First-principles data

compound	space group	system	theory	remark	result
Cd₂GeP₄	Pnma	Ge vacancy	r²SCAN with HSE06 band edges	further charges may be stable	transition level above valence band (+2/0) 0.30 eV; transition level below conduction band (+2/0) 0.97 eV; transition level above valence band (0/-1) 1.10 eV; transition level below conduction band (0/-1) 0.16 eV; transition level above valence band (-1/-2) 1.24 eV; transition level below conduction band (-1/-2) 0.03 eV
HgBeTe₂	I4̄2d	H at an interstitial site	hybrid DFT (HSE06)	-	transition level above valence band (+1/-1) 1.01 eV; transition level below conduction band (+1/-1) 0.90 eV